{"compound": "tetragonal Ag4LaMg8", "space_group": "No. 139", "system": "Pb atom occupying an Ag lattice site, 25% Pb substitution", "method": "DFT (LDA)", "density of states within about 0.4 eV of the Fermi energy [states/eV per atom]": 0.439}
{"compound": "orthorhombic Pd2Pt13Al", "space_group": "No. 38", "system": "closely spaced dopants", "method": "BEEF-vdW", "density of states within about 0.4 eV of the Fermi energy [states/eV per atom]": 1.239}
{"compound": "tetragonal Sn2GaIn", "space_group": "No. 123", "system": "Cd atom occupying a Ga lattice site, 1 out of 8", "method": "DFT (r2SCAN)", "remark": "doubtful: the cells may differ in a second way, such as a distortion that only some of them made, so their differences needn't come from the stated change", "density of states within about 0.4 eV of the Fermi energy [states/eV per atom]": 0.449}
{"compound": "tetragonal PbSi3", "space_group": "No. 115", "system": "Ga atom occupying a Pb lattice site, 1 out of 8", "method": "LAK", "density of states within about 0.4 eV of the Fermi energy [states/eV per atom]": 0.190}
{"compound": "cubic ZrHf3N", "space_group": "No. 221", "system": "C atom occupying a N lattice site, 1 out of 8", "method": "r²SCAN-L", "density of states within about 0.4 eV of the Fermi energy [states/eV per atom]": 0.905}
{"compound": "cubic W3Ge", "space_group": "No. 223", "system": "neutral interstitial H atom, simulation box of 32 atoms", "method": "DFT (r2SCAN)", "density of states within about 0.4 eV of the Fermi energy [states/eV per atom]": 0.433}
{"compound": "tetragonal In2Zr4N", "space_group": "No. 141", "method": "r²SCAN+D3(BJ)-ATM+SOC", "density of states within about 0.4 eV of the Fermi energy [states/eV per atom]": 0.569}
{"compound": "tetragonal Au2PdCr", "space_group": "No. 123", "system": "neutral Au-on-Pd antisite defect, simulation box of 32 atoms", "method": "r²SCAN+rVV10", "density of states within about 0.4 eV of the Fermi energy [states/eV per atom]": 0.572, "spin polarization near the Fermi level [%]": 73.57, "net spin magnetization integrated over the cell [Bohr magnetons]": 34.63, "maximum local spin moment [Bohr magnetons]": 3.904}